Compound; Case; Functional; Remark; Result
amorphous InZnO_x (In/Zn = 1/5); "Zn atom (bonded to 4 O; 3.32 Å from the defect) at an O vacancy (charge +2; the missing O was bonded to 4 Zn; nearest metals Zn at 2.2 Å, Zn at 2.2 Å, Zn at 2.3 Å, Zn at 2.6 Å and In at 2.9 Å)"; DFT (r2SCAN); "such values missed their lab check; a learned potential made the glass"; "quadrupole coupling C_Q of ⁶⁷Zn 27.8 MHz; field-gradient asymmetry η 0.77"
amorphous InZnO_x (In/Zn = 1/2); "Zn atom (with a share of the trapped electrons; neighbours O at 1.94, 1.95 and 2.00 Å; nearest metal In at 2.61 Å; 3.31 Å from the defect) at interstitial H (charge -1; as a hydroxyl; nearest metals In at 2.5 Å, In at 2.6 Å, In at 2.8 Å, In at 2.9 Å and In at 3.3 Å)"; LAK on r²SCAN geometries; "such values missed their lab check; a learned potential made the glass; metals trap two of the electrons, and in HSE06 such forms are almost never as stable as charge +1; includes a lasting rearrangement of the glass"; "quadrupole coupling C_Q of ⁶⁷Zn 11.3 MHz; field-gradient asymmetry η 0.43"
amorphous GaZnO_x (Ga/Zn = 1/5); Zn atom (bonded to 4 O at 1.94 to 2.06 Å) (the higher in coupling of 2 such), defect-free quenched configuration #4; HSE06 on r²SCAN geometries; "such values missed their lab check; a learned potential made the glass; the sign means little, as η is near 1"; quadrupole coupling C_Q of ⁶⁷Zn -17.6 MHz
amorphous GaZnO_x (Ga/Zn = 1/2); "Zn atom (bonded to 4 O; to 5 O without the defect; 2.70 Å from the defect) at interstitial H (charge -1; as a hydroxyl; nearest metals Zn at 2.2 Å, Zn at 2.4 Å, Zn at 2.4 Å, Zn at 2.4 Å and Zn at 2.7 Å)"; LAK on r²SCAN geometries; "such values missed their lab check; a learned potential made the glass; metals trap two of the electrons, and in HSE06 such forms are almost never as stable as charge +1; includes a lasting rearrangement of the glass"; quadrupole coupling C_Q of ⁶⁷Zn -17.0 MHz
amorphous GaZnO_x (Ga/Zn = 1/1); "Zn atom (bonded to 4 O; 3.60 Å from the defect) at an O vacancy holding one H (charge +1; as H on metal; the missing O was bonded to 2 Ga and 1 Zn; nearest metals Zn at 1.9 Å, Ga at 2.0 Å, Ga at 3.1 Å, Zn at 3.3 Å and Zn at 3.5 Å)"; LAK on r²SCAN geometries; "such values missed their lab check; a learned potential made the glass"; quadrupole coupling C_Q of ⁶⁷Zn 25.8 MHz
a-In–Ga–Zn–O with cation ratio In:Ga:Zn = 2:1:3; Zn atom (bonded to 4 O at 1.88 to 2.14 Å), defect-free quenched configuration #3; HSE06 on r²SCAN geometries; "such values missed their lab check; a learned potential made the glass"; quadrupole coupling C_Q of ⁶⁷Zn -30.4 MHz